DFT results

Q: What does PBEsol give for CdRuLuH$_6$ [R3m]?
A: The ρ is 8.32 g/cm³ and the total density of states (TDOS) at E$_F$ is 0.23 per eV per atom.

Q: What does r²SCAN+rVV10 give for PtTe2 [Pbca]?
A: The exfoliation energy normalised by in-plane area is 23.8 meV/Å^2.

Q: What does HSE06 give for PbLi$_4$O$_4$ [Cmcm]?
A: The net spin moment is 0.00 μ_B/atom.

Q: What does r²SCAN give for AlMgLiF$_6$ [P312]?
A: The formation energy from the elements is -3.69 eV/atom.

Q: What does r²SCAN0 give for phenakite-type BeLi$_2$F$_4$?
A: The calculated smallest valence-to-conduction band separation at the same k-point is 11.34 eV, the ρ is 2.23 g/cm³ and the decomposition energy ΔE$_d$ (compound minus competing phases) is -10 meV per atom.

Q: What does r²SCAN give for ZrLi$_2$O$_3$ [C2/m]?
A: The mean atomic volume is 10.3 Å³/atom.

Q: What does r²SCAN+U+rVV10 give for FeNaCl$_4$ [P2$_1$2$_1$2$_1$]?
A: The calculated E$_{gap}$ is 2.75 eV.

Task: estimate the PBEsol result for PaN$_2$ [Fddd].
Answer: ρ 10.92 g/cm³

Task: estimate the PBE result for Y$_5$C$_8$Cl$_2$ [C2/m].
Answer: net spin moment 0.00 μ_B/atom

Q: What does HSE06 give for Hg2SiO4 [P42/n]?
A: The calculated E$_{gap}$ is 4.35 eV.

Task: estimate the r²SCAN+U result for Fe$_2$CoO$_4$ [R3m].
Answer: calculated E$_{gap}$ 1.08 eV

Task: estimate the PBE result for Cr2AsO6 [P42/mnm].
Answer: formation energy from the elements -1.63 eV/atom

Q: What does HSE06 give for Na2MgSe2 [C2/m]?
A: The mean atomic volume is 25.8 Å³/atom.

Task: estimate the r²SCAN result for Al$_4$Ni$_2$Co [P4/mmm].
Answer: ρ 5.18 g/cm³, decomposition energy ΔE$_d$ (compound minus competing phases) 110 meV per atom, cohesive energy 4.56 eV/atom and total density of states (TDOS) at E$_F$ 0.46 per eV per atom

Task: estimate the DD-r²SCANH with spin-orbit coupling result for VCsCl$_6$ [R$\bar{3}$m].
Answer: calculated E$_{gap}$ 2.22 eV

In the lab, Al2MnO4 (Fd-3m) shows a formation enthalpy of -2104.6 kJ/mol (298 K).
Q: What does r²SCAN+U+rVV10 give for Al$_2$MnO$_4$ spinel?
A: The formation energy from the elements is -3.02 eV/atom.